With r2SCAN+rVV10 on rescaled PBEsol geometries, we obtain for adsorbed atomic N on the (111) surface of Cu (space group No. 225) (fcc-site N* at the step with bonds to 2 Cu(edge) and 1 Cu(terrace), 1 N* per 7.6 Å of close-packed B step (triangular microfacet), unreconstructed vicinal (332), 11.7 Å terraces) (remark: not checked against measurements) an energy relative to its best terrace site of -0.26 eV.